Computed values

crystal; space group; system; functional; remark; result
Nb (columbium); Im-3m, No. 229; fully relaxed (001)[100] shear deformation; RPBE; -; "true shear stress at a shear strain of 1.4% 0.22 GPa; true shear stress at a shear strain of 3.5% 0.52 GPa; true shear stress at a shear strain of 7% 0.93 GPa; true shear stress at a shear strain of 10.5% 2.38 GPa; true shear stress at a shear strain of 14% 4.21 GPa; true shear stress at a shear strain of 17.5% 6.14 GPa"
Ta; Im-3m; under a constant hydrostatic pressure of 8 GPa, in shear on (112) along [-1-11], other stresses relaxed, stress and strain counted from the hydrostatic state; r2SCAN; -; "true shear stress at a shear strain of 1.4% 0.90 GPa; true shear stress at a shear strain of 3.5% 2.26 GPa; true shear stress at a shear strain of 7% 4.33 GPa; true shear stress at a shear strain of 10.5% 5.90 GPa; true shear stress at a shear strain of 14% 6.53 GPa"
Si; Fd-3m; ordered alloy with B on 1 of 32 Si sites, neutral Si31B cell of symmetry I-43m, in shear on (111) along [11-2], other stresses relaxed; PBEsol; -; "true shear stress at a shear strain of 21% 6.38 GPa; true shear stress at a shear strain of 24.5% 6.58 GPa; true shear stress at a shear strain of 28% 6.82 GPa; true shear stress at a shear strain of 31.5% 6.59 GPa"
AlN (aluminium nitride); P63mc, No. 186; ordered B-for-Al substitution (1 per 8 Al sites), WZ structure, P3m1 Al7BN8 cell, charge state q = 0, (10-10)[-12-10] shear loading, other σij = 0; RPBE; -; true shear stress at a shear strain of 12.5% 13.6 GPa
MgO; Fm-3m; in shear on (111) along [-1-12], other stresses relaxed; PBEsol; -; "true shear stress at a shear strain of 1.4% 1.58 GPa; true shear stress at a shear strain of 3.5% 3.86 GPa; true shear stress at a shear strain of 7% 7.31 GPa; true shear stress at a shear strain of 10.5% 10.2 GPa; true shear stress at a shear strain of 14% 12.5 GPa"
GaAs (gallium monoarsenide); F-43m, No. 216; sheared along [11-2] on the (111) plane with hydrostatic pressure held at 8 GPa, remaining stresses relaxed, stress and strain referenced to the hydrostatically compressed crystal; r2SCAN; -; "true shear stress at a shear strain of 1.4% 0.54 GPa; true shear stress at a shear strain of 3.5% 1.32 GPa; true shear stress at a shear strain of 7% 2.46 GPa; true shear stress at a shear strain of 10.5% 3.43 GPa; true shear stress at a shear strain of 14% 4.20 GPa; true shear stress at a shear strain of 17.5% 4.80 GPa"
GaN (gallium mononitride); P63mc, No. 186; hexagonal wurtzite, shear plane (10-10), shear direction [-12-10], cell otherwise free to deform; PBEsol; -; "true shear stress at a shear strain of 1.4% 1.51 GPa; true shear stress at a shear strain of 3.5% 3.76 GPa; true shear stress at a shear strain of 7% 7.35 GPa; true shear stress at a shear strain of 10.5% 10.7 GPa; true shear stress at a shear strain of 14% 13.6 GPa; true shear stress at a shear strain of 17.5% 16.0 GPa"
Ir; Fm-3m; in shear on (110) along [1-10], other stresses relaxed; RPBE; past the first instability in r2SCAN; "true shear stress at a shear strain of 14% 21.7 GPa; true shear stress at a shear strain of 17.5% 25.4 GPa; true shear stress at a shear strain of 21% 27.8 GPa; true shear stress at a shear strain of 24.5% 28.8 GPa; true shear stress at a shear strain of 28% 28.8 GPa; true shear stress at a shear strain of 31.5% 26.8 GPa"
HfO2 (hafnium(IV) oxide); P21/c, No. 14; baddeleyite-type, a < b < c setting, β = 100°, relaxed (pure) shear on the (110)[001] slip system; PBEsol; -; "true shear stress at a shear strain of 15.8% 12.4 GPa; true shear stress at a shear strain of 16.6% 12.2 GPa"
LiNbO3 (lithium metaniobate); R3c, No. 161; LiNbO3 structure, sheared on the (0001) plane in the [-1100] direction, all other stresses zero; PBEsol; -; "true shear stress at a shear strain of 1.4% 0.83 GPa; true shear stress at a shear strain of 3.5% 2.19 GPa; true shear stress at a shear strain of 7% 4.75 GPa; true shear stress at a shear strain of 10.5% 7.20 GPa; true shear stress at a shear strain of 14% 9.22 GPa; true shear stress at a shear strain of 17.5% 10.3 GPa"
ZrB2 (zirconium boride); P6/mmm, No. 191; AlB2 structure, sheared on the (0001) plane in the [2-1-10] direction, all other stresses zero; r2SCAN; -; true shear stress at a shear strain of 21% 40.0 GPa
Al (aluminium); Fm-3m, No. 225; fully relaxed (111)[1-10] shear deformation; r2SCAN; -; "true shear stress at a shear strain of 1.4% 0.57 GPa; true shear stress at a shear strain of 3.5% 1.42 GPa; true shear stress at a shear strain of 7% 2.77 GPa; true shear stress at a shear strain of 10.5% 3.77 GPa; true shear stress at a shear strain of 14% 4.37 GPa"
TiSi2; Fddd; C54 structure, axes b < a < c, in shear on (011) along [01-1], other stresses relaxed; RPBE; -; "true shear stress at a shear strain of 1.4% 1.77 GPa; true shear stress at a shear strain of 3.5% 4.34 GPa; true shear stress at a shear strain of 7% 8.27 GPa; true shear stress at a shear strain of 10.5% 12.0 GPa; true shear stress at a shear strain of 14% 15.4 GPa; true shear stress at a shear strain of 17.5% 17.7 GPa"
W (wolfram); Im-3m, No. 229; fully relaxed (110)[1-11] shear deformation; r2SCAN; -; "true shear stress at a shear strain of 1.4% 2.43 GPa; true shear stress at a shear strain of 3.5% 5.88 GPa; true shear stress at a shear strain of 7% 11.1 GPa; true shear stress at a shear strain of 10.5% 15.4 GPa; true shear stress at a shear strain of 14% 18.2 GPa; true shear stress at a shear strain of 17.5% 19.0 GPa"
NbN (niobium(III) nitride); Fm-3m, No. 225; fully relaxed (111)[11-2] shear deformation; r2SCAN; in r2SCAN the structure is unstable, or nearly so, even before it's strained; "true shear stress at a shear strain of 1.4% 1.87 GPa; true shear stress at a shear strain of 3.5% 4.90 GPa; true shear stress at a shear strain of 7% 9.05 GPa; true shear stress at a shear strain of 8.8% 10.6 GPa; true shear stress at a shear strain of 9.4% 10.7 GPa; true shear stress at a shear strain of 10.5% 10.3 GPa"
SiO2 (silicon(IV) oxide); P3121, No. 152; low-quartz structure, shear plane (01-11), shear direction [2-1-10], all other stresses zero; RPBE; the indices depend on the axes' setting, which may be turned 180° about c from the usual one; "true shear stress at a shear strain of 21% 10.4 GPa; true shear stress at a shear strain of 24.5% 12.4 GPa; true shear stress at a shear strain of 28% 14.1 GPa; true shear stress at a shear strain of 30.3% 14.6 GPa; true shear stress at a shear strain of 31.5% 14.5 GPa; true shear stress at a shear strain of 32.4% 14.2 GPa"